crystal & space group & case & method & density of broken bonds [per nm²] & longitudinal elastic stiffness along the plane's normal [GPa] \\
\hline
BaZrO3 & Pm-3m, cubic & brittle cleavage parallel to the (100) crystallographic plane, cubic perovskite, interplanar spacing 2.10 Å at the cleavage plane, asymmetric termination with Zr+O on one face and Ba+O on the other & r2SCAN & 28.3 & 320 \\